Crystal & Space group & System & Functional & Remark & Result \\
\hline
Hf$_{5}$Si$_{3}$N & P6$_{3}$/mcm & (11-22) slab & the study of adsorption in HSE06 (starting from r2SCAN's structures) & - & ΔE_H* (HSE06) -1.22 eV \\
Ti3SnO8 & Cmmm & - & DFT (r2SCAN) & - & electronic dielectric permittivity ε$_{el}$ (r2SCAN meta-GGA) 6.09 \\
ordered GaSb$_{0.5}$P$_{0.5}$ & I-42d & (2 1 1) slab & r2SCAN+rVV10 & - & surface formation energy 0.89 J/m2 \\
TiRhCu$_{2}$ & I4/mmm & (1 1 2) slab & r2SCAN+rVV10 & - & surface formation energy 2.23 J/m2 \\
MgV$_{4}$O$_{10}$ & P-1 & - & r2SCAN+U & - & mass per unit volume 3.40 g/cm³; energy above the convex hull of competing phases 52 meV per atom \\
ordered CdTe$_{0.875}$Se$_{0.125}$ & F-43m & H at an interstitial site & the study of a defect (r2SCAN+rVV10, against HSE06's band edges) & - & formation energy of the defect with the Fermi level at mid-gap, under growth conditions that favour it 1.66 eV \\
Ni2Ge & P63/mmc & (11-20) surface, slab: large & RPBE & - & energy of nitrogen adsorption with the revised Perdew–Burke–Ernzerhof (RPBE) functional 1.00 eV; energy of oxygen adsorption with the revised Perdew–Burke–Ernzerhof (RPBE) functional 0.62 eV; nitrogen adsorption energy minus oxygen adsorption energy calculated with the RPBE functional 0.378 eV \\
Y2SiTe & R-3m & - & DFT (r2SCAN) & - & cell volume per atom 27.6 Å³ per atom \\
Pr$_{2}$Ir$_{3}$Al & P6$_{3}$/mmc & - & DFT (PBEsol) & - & formation enthalpy -0.73 eV per atom \\
Sc$_{3}$Cu$_{4}$Si$_{4}$ & Immm & - & DFT (r2SCAN) & - & net magnetization 0.00 μB/atom \\
CsAgZrTe$_{3}$ & P2$_{1}$/m & - & hybrid DFT (HSE06) & - & calculated E$_{g}$^dir 0.79 eV; calculated band-gap energy (incl. SOC) 0.54 eV \\
Hf$_{2}$V$_{2}$C$_{3}$ & C2/m & - & DFT (r2SCAN) & - & formation enthalpy -0.85 eV per atom \\
Ba$_{3}$SiO$_{5}$ & I4/mcm & ion: Cu, by: interstitial, directions: 1 & a search for hops corrected in HSE06 (with a learned potential, which alone relaxed some or all structures) & here with no correction for the supercell's size & lowest barrier to long-range interstitial Cu migration with the HSE06 hybrid functional 0.853 eV \\
ZrMoN & P4/nmm & - & DFT (PBEsol) & - & mass per unit volume 8.45 g/cm³; energy above the convex hull of competing phases 27 meV per atom; electronic density of states at the Fermi level N(E$_{F}$) 0.43 per eV per atom \\
Li$_{3}$MgMnN$_{3}$ & R-3 & - & DFT (r2SCAN) & - & largest local moment 1.51 Bohr magnetons; saturation magnetic polarisation J$_{s}$ 0.00 T; energy change from FM to the most stable non-FM ordering -110 meV per magnetic atom \\
ScInS$_{3}$ & C2/m & - & r2SCAN+rVV10 & - & shear modulus μ 36 GPa; elastic modulus 91 GPa \\